Computed values

1. a 3-atom Mn cluster on bare θ-TaN(0001), ending in Ta, lowest flat-lying form: PBEsol minimum Mn-Mn interatomic distance in the cluster 2.63 Å, d<sub>min</sub> to surface Ta 2.60 Å, net Bader charge of the cluster -0.41 e, net spin magnetisation of the cluster by Hirshfeld partitioning 10.5 μB, adhesion energy relative to the free cluster frozen in its supported geometry (positive = bound) 9.62 eV
2. Mn_4 on OH-covered monoclinic HfO<sub>2</sub>(-111) (terminal OH: 2.3 nm⁻², bridging OH: 2.3 nm⁻²), lowest in energy among the heaped or upright isomers: r2SCAN+rVV10 minimum Mn-Mn interatomic distance in the cluster 2.54 Å, d<sub>min</sub> to surface O 2.00 Å, net Bader charge of the cluster 0.95 e, net spin magnetisation of the cluster by Hirshfeld partitioning 1.5 μB, adhesion energy relative to the free cluster frozen in its supported geometry (positive = bound) 4.28 eV
3. 4-atom Mn cluster on the bare NiAl(110) surface, most stable horizontal arrangement: r2SCAN+rVV10 minimum Mn-Mn interatomic distance in the cluster 2.60 Å, d<sub>min</sub> to surface Ni 2.33 Å, net Bader charge of the cluster 1.07 e, net spin magnetisation of the cluster by Hirshfeld partitioning 9.2 μB, adhesion energy relative to the free cluster frozen in its supported geometry (positive = bound) 8.92 eV
4. 4-atom Mn cluster on bare CoSi<sub>2</sub>(111), ending in a Si-Co-Si trilayer, lowest in energy among the heaped or upright isomers: r2SCAN+rVV10 minimum Mn-Mn interatomic distance in the cluster 2.66 Å, d<sub>min</sub> to surface Co 2.40 Å, net Bader charge of the cluster 1.46 e, net spin magnetisation of the cluster by Hirshfeld partitioning 8.0 μB, adhesion energy relative to the free cluster frozen in its supported geometry (positive = bound) 7.85 eV
5. Mn_3 on clean Si(100)-p(2×2) with buckled dimers, most stable horizontal arrangement: r2SCAN+rVV10 (remark: an atom lies within the surface; the flat form isn't level) minimum Mn-Mn interatomic distance in the cluster 2.72 Å, d<sub>min</sub> to surface Si 2.46 Å, net Bader charge of the cluster 1.68 e, net spin magnetisation of the cluster by Hirshfeld partitioning 3.9 μB, adhesion energy relative to the free cluster frozen in its supported geometry (positive = bound) 7.46 eV